- CaMg2Rh in Pnma, neutral Mg-on-Ca antisite, 32-atom cell: r²SCAN+SOC D(E) averaged from about 0.4 eV below to about 0.4 eV above EF 0.456 states/eV per atom
- Rb2LiAsO4 in Cmc21, F substituting for O (site 3 of 3), 1 in 24: DSH calculated largest eigenvalue gap in the neighborhood of the Fermi level 4.961 eV, calculated electronic gap between occupied and empty levels 4.961 eV, total spin magnetic moment of the cell 1 Bohr magnetons, largest atomic spin magnetic moment 0.255 Bohr magnetons
- Hf3ZrSe5Te3 in Cm: rev-vdW-DF2 bulk modulus B 30 GPa
- RuCo6 in R-3m: r2SCAN (remark: doubtful) bulk modulus B 215 GPa